DFT results

ScPtGa (space group Pnma); LAK (remark: not checked against measurements); ballistic conductance per unit area across the (111) plane: 0.570 ×10¹⁵ S/m²; orientation-averaged ballistic conductance per unit area: 0.546 ×10¹⁵ S/m²
La3Rh4Ge4 (space group Immm), r2SCAN-optimized geometry with lattice parameters a < b < c; DFT (r2SCAN); ballistic conductance per unit area across the (111) plane: 0.365 ×10¹⁵ S/m²
HfOsP (space group P-62m); DFT (r2SCAN) (remark: not checked against measurements; the lattice has imaginary phonons at 295 K in one or more functionals); ballistic conductance per unit area across the (0001) plane: 0.714 ×10¹⁵ S/m²; ballistic conductance per unit area across the (10-10) plane: 0.297 ×10¹⁵ S/m²; ballistic conductance per unit area across the (11-20) plane: 0.295 ×10¹⁵ S/m²; ballistic conductance per unit area across the (10-11) plane: 0.617 ×10¹⁵ S/m²; orientation-averaged ballistic conductance per unit area: 0.471 ×10¹⁵ S/m²
HfAu3 (space group Pmmn), in the setting with a < b; DFT (r2SCAN) (remark: not checked against measurements); ballistic conductance per unit area across the (001) plane: 0.368 ×10¹⁵ S/m²; ballistic conductance per unit area across the (100) plane: 0.491 ×10¹⁵ S/m²; ballistic conductance per unit area across the (010) plane: 0.698 ×10¹⁵ S/m²; ballistic conductance per unit area across the (110) plane: 0.555 ×10¹⁵ S/m²; ballistic conductance per unit area across the (101) plane: 0.462 ×10¹⁵ S/m²; ballistic conductance per unit area across the (011) plane: 0.548 ×10¹⁵ S/m²
YMg2Cu9 (space group P63/mmc), r²SCAN geometry; LAK; ballistic conductance per unit area across the (0001) plane: 0.767 ×10¹⁵ S/m²; ballistic conductance per unit area across the (10-10) plane: 0.426 ×10¹⁵ S/m²; ballistic conductance per unit area across the (11-20) plane: 0.439 ×10¹⁵ S/m²; ballistic conductance per unit area across the (10-11) plane: 0.465 ×10¹⁵ S/m²
YCoSi2 (space group Cmcm); TASK (remark: not checked against measurements); ballistic conductance per unit area across the (111) plane: 0.689 ×10¹⁵ S/m²; orientation-averaged ballistic conductance per unit area: 0.589 ×10¹⁵ S/m²